Computed values

MS-B86bl predicts that LaYCd$_2$ intermetallic (Fm$\bar{3}$m) (remark: doubtful: it includes the strain energy of another functional's geometry) has a ΔH$_f$ of -0.4 eV per atom.

rMS-RPBEl gives Hf2TaWC4 (I4/mmm) (remark: doubtful: it includes the strain energy of another functional's geometry) a ΔH$_f$ of -0.6 eV per atom.

PET-OMat-S (machine-learned potential) predicts that In$_2$S$_2$Se (I4$_1$md) has a ΔH$_f$ of -0.5 eV per atom.

PBEsol+D3(BJ) predicts that stannite Cu2CdSnS4 (I-42m) has a ΔH$_f$ of -0.5 eV per atom.

PET-MAD-S 1.6 (machine-learned potential) gives TaWRu$_4$Rh$_2$ intermetallic (C2/m) a ΔH$_f$ of -0.2 eV per atom.

HSE06+D3(BJ) gives Mo$_3$S$_5$Se (P3m1) a ΔH$_f$ of -1.0 eV per atom.

rSCAN predicts that bismuth scandate (R3c) has a ΔH$_f$ of -2.6 eV per atom.

DFT (r2SCAN) predicts that cadmium mercury magnesium telluride (Cd$_2$HgMgTe$_4$) (Pmm2) has a ΔH$_f$ of -0.6 eV per atom.

DFT (r2SCAN) predicts that ordered Ba$_{0.5}$Sr$_{0.5}$Ga$_2$ (F$\bar{4}$3m) has a ΔH$_f$ of -0.4 eV per atom.

DFT-LDA predicts that titanium niobium nitride (TiNb$_5$N$_6$) (R32) (remark: doubtful: it includes the strain energy of another functional's geometry) has a ΔH$_f$ of -1.6 eV per atom.

DFT (PBEsol) gives KRb3Sr4Bi3As (I4mm) a ΔH$_f$ of -0.7 eV per atom.

DFT (PBEsol) gives tungsten tantalum silicide (W$_2$TaSi$_6$) (Fmmm) a ΔH$_f$ of -0.5 eV per atom.